DFT results

InGaS2, sheet, two layers, turned 180°, S over S
functional: hybrid DFT (HSE06)
remark: doubtful
ionization potential: 6.42 eV

Nb1 O1 S1, two-dimensional (2D) nanosheet
functional: DFT-PBE
remark: doubtful: it includes the strain energy of another functional's geometry
formation energy: -1.61 eV/atom